Simulation summary

With PBEsol on HSE06 geometries, we obtain for a manganese-on-gallium substitution adjacent to a nitrogen vacancy defect in wurtzite gallium nitride (charge +3, spin 2, about Cs symmetry, nucleus: Ga with 4 N at 1.92 to 1.99 Å, 3.13 Å from the atom with the most spin, mean of 2 alike) (remark: the sign means little, as η is near 1) a ⁶⁹Ga quadrupole coupling constant of 15.5 MHz.